Calculated properties

We ran DD-PBE0 on r2SCAN geometries on an extra Bi atom in FSG dielectric (SiOF) (7% F) (charge +1, Fermi level at mid-gap, mean over cells' lowest sites) (remark: not checked against measurements; the glass is a bond-switching model) and found that its E_sol vs. isolated Bi atom is -0.01 eV. We ran PBEsol on rescaled r2SCAN geometries on N trapped at a vacancy of Al in CuAl2 [I4/mcm] (N next to 4 Al, including the vacancy's formation, N taken from N2 gas, removed Al referred to the pure element) (remark: not checked against measurements) and found that its E_sol (no ZPE) is -0.01 eV and its E_sol incl. r2SCAN ZPE is 0.02 eV.